Simulation summary

With BEEF-vdW, we obtain for HfLi2Au2Hg [Cm] (remark: doubtful: the cell and its end members may not have kept one structure) a mixing energy relative to HfAu₄Hg and HfLi₄Hg in the C2/m structure of -242.9 meV per atom.